{"formula": "Li2CuO2", "sg": "No. 12", "case": "Se replacing O (Se_O), 1 in 12", "xc": "r²SCAN", "net spin magnetization integrated over the cell [μ_B]": 5.995, "highest spin moment of any atom [μ_B]": 0.643}
{"formula": "Au6AgIn2Sb", "sg": "No. 8", "case": "Sn replacing In (Sn_In) (10-fold site), 1 in 6", "xc": "r²SCAN", "substitutional energy [eV]": 0.4}
{"formula": "Y3Si2", "sg": "No. 127", "case": "Al replacing Si (Al_Si), 6.25% Al", "xc": "r²SCAN", "lattice constant a [Å]": 7.511, "c-axis lattice parameter [Å]": 4.262, "mean separation between the doped site and its nearest neighbour (NN) [Å]": 2.508, "ΔV/V (per-atom volumes) [%]": 0.797}
{"formula": "Ba6Ru2N6O", "sg": "No. 148", "xc": "SevenNet-0 (machine-learned potential)", "G_VRH [GPa]": 11.48, "E_Hill [GPa]": 30.97, "elastic tensor component C11 [GPa]": 67.70, "elastic tensor component C12 [GPa]": 29.25, "elastic tensor component C13 [GPa]": 22.23, "elastic tensor component C33 [GPa]": 39.62}
{"formula": "L21 ZrCo2Al", "case": "(110) slab, 10.6 Å film", "xc": "GGA-PBEsol", "surface energy [J/m^2]": 2.1}
{"formula": "ordered In₀.₅Al₁.₅BAs₃", "sg": "No. 1", "case": "Zn dopant on a B site (site 1 of 2), 1 of 8 replaced", "xc": "PET-OMAD-S (machine-learned potential)", "substitutional energy [eV]": -1.9}
{"formula": "CaGa4", "sg": "No. 12", "case": "(010) slab, 12.1 Å film", "xc": "r²SCAN", "DOS within ~0.2 eV of EF [states/eV per atom]": 0.316}
{"formula": "Fe4Ir4Mn4Al3Ga", "sg": "P-43m", "xc": "HSE06", "net magnetization [μ_B/atom]": 2.0}
{"formula": "Ba3Pb5", "sg": "No. 63", "case": "Ag replacing Pb (Ag_Pb) (11-fold site), 1 in 20", "xc": "r²SCAN", "substitutional energy [eV]": 1.1}
{"formula": "ordered Sn0.25Ge0.5Si0.25Se0.25S1.75", "sg": "No. 1", "xc": "LAK", "remark": "doubtful: it includes the strain energy of another functional's geometry", "ΔE_mix vs. P2 SnGe2SiSe8 and P2 SnGe2SiS8 [meV/atom]": 7.185}
{"formula": "Ni2SnTe2", "sg": "No. 194", "xc": "MACE-MPA-0 (machine-learned potential)", "remark": "doubtful: it includes the strain energy of another functional's geometry", "formation energy [eV atom⁻¹]": -0.3}
{"formula": "tetragonal BiOCl", "sg": "P4/nmm", "case": "sheet, 1 layer", "xc": "rSCAN", "harmonic mean of the directional hole effective masses [m₀]": 0.778}
{"formula": "TaNb2Mo3", "sg": "P4/mmm", "case": "(101) surface, 9.1 Å film", "xc": "r2SCAN+SOC", "electron work function [eV]": 3.7}
{"formula": "PbSb2O6-type MnSb2O6", "case": "(11-20) slab, 10.4 Å film", "xc": "GGA-PBEsol", "electron work function [eV]": 5.8}
{"formula": "Cr3GaTiSe8", "sg": "R3m", "xc": "HSE06", "computed largest energy gap near the Fermi level [eV]": 0.683, "computed energy gap between occupied and unoccupied states [eV]": 0.683, "highest spin moment of any atom [μ_B]": 3.095}
{"formula": "Na5GaGe2", "sg": "No. 11", "case": "(001) slab, 8.1 Å film", "xc": "r²SCAN", "average distance from each atom to its closest neighbor [Å]": 2.786, "separation of the film's two opposite outermost atomic planes [Å]": 7.513, "closest atom–atom distance [Å]": 2.351}
{"formula": "MgRuGa", "sg": "I4mm", "case": "(110) surface, 6.7 Å film", "xc": "r²SCAN", "surface energy [J/m^2]": 1.5}
{"formula": "MoIr", "sg": "No. 123", "case": "(110) slab, 9.7 Å film", "xc": "r²SCAN", "DOS within ~0.2 eV of EF [states/eV per atom]": 0.881}
{"formula": "A15 Nb3Te", "xc": "rev-vdW-DF2", "DOS within ~0.4 eV of EF [states/eV per atom]": 0.524}
{"formula": "Y2NiF8", "sg": "No. 12", "case": "(001) slab, 8.6 Å film", "xc": "r2SCAN+rVV10", "electron affinity (EA) [eV]": 2.5}
{"formula": "LaRuIn", "sg": "No. 189", "xc": "PET-OMAD-S (machine-learned potential)", "G_VRH [GPa]": 15.58, "E_Hill [GPa]": 44.29, "elastic tensor component C11 [GPa]": 101.9, "elastic tensor component C12 [GPa]": 91.29, "elastic tensor component C13 [GPa]": 85.80, "elastic tensor component C33 [GPa]": 118.5}
{"formula": "NbMoAlC", "sg": "No. 186", "case": "neutral Al on the Nb site (Al_Nb), 32-atom cell", "xc": "PBEsol+DMFT", "long-time d-shell moment in the paramagnet (maximum over sites) [μ_B]": 0.109, "instantaneous d-shell moment (maximum over sites) [μ_B]": 1.748}
{"formula": "Y3Rh2Au3", "sg": "No. 189", "xc": "HISS", "DOS within ~0.2 eV of EF [states/eV per atom]": 0.355}
{"formula": "FeNi14Si", "sg": "No. 123", "case": "neutral Ni vacancy (V_Ni) (site 3 of 5), 32-atom cell", "xc": "GGA-PBEsol", "DOS within ~0.4 eV of EF [states/eV per atom]": 1.291, "spin polarization near the Fermi level [%]": -47.32, "net spin magnetization integrated over the cell [μ_B]": 18.03, "highest spin moment of any atom [μ_B]": 2.740}
{"formula": "ZrWN", "sg": "No. 129", "case": "F replacing N (F_N), 1 in 8", "xc": "GGA-PBEsol", "DOS within ~0.4 eV of EF [states/eV per atom]": 0.853}
{"formula": "ScNi2Ga", "sg": "No. 225", "xc": "HSE06", "computed band gap [eV]": 0.0}
{"formula": "CrWN2", "sg": "No. 160", "case": "(11-20) slab, 8.5 Å film", "xc": "r2SCAN+rVV10", "remark": "not the ground state", "electron work function [eV]": 4.7}
{"formula": "WMo3S2Se6", "sg": "Pmm2", "xc": "HSE06", "computed largest energy gap near the Fermi level [eV]": 1.274, "computed energy gap between occupied and unoccupied states [eV]": 1.274}
{"formula": "Ta2CrC3", "sg": "No. 164", "case": "Nb replacing Cr (Nb_Cr), 1 in 8", "xc": "GGA-PBEsol", "substitutional energy [eV]": -1.3}
{"formula": "V2CS", "sg": "No. 166", "xc": "SevenNet-l3i5 (machine-learned potential)", "remark": "without LO-TO splitting", "maximum zone-center phonon frequency (no LO-TO splitting) [cm⁻¹]": 648}
{"formula": "Li2PdSb", "sg": "No. 216", "case": "neutral Li vacancy (V_Li) (next to 4 Li and 4 Sb), 32-atom cell, from the pure elements", "xc": "r2SCAN+D3(BJ)", "ΔEf [eV]": 1.1}
{"formula": "GaAl6PAs6", "sg": "R3m", "case": "neutral Al vacancy (site 3 of 6), 42-atom cell, from the pure elements", "xc": "GGA-PBEsol", "ΔEf [eV]": 3.9}